With hybrid DFT (HSE06), we obtain for interstitial C near the interface of SiO2 on the polar faces of 4H-SiC (model 3) (1.5 Å into the 4H-SiC from interface 1, the Si face, (0001), of 4H-SiC against SiO2, bonded to 2 C + 1 Si at charge +2, bonded to 1 C + 3 Si at charge -2) (remark: one site in one model; its depth differs with its charge; this method missed its lab check) a thermodynamic transition level ε(-1/-2) relative to the valence band maximum of amorphous SiO2 of 5.57 eV and an E_CBM(a-SiO2) − ε(-1/-2) of 1.91 eV.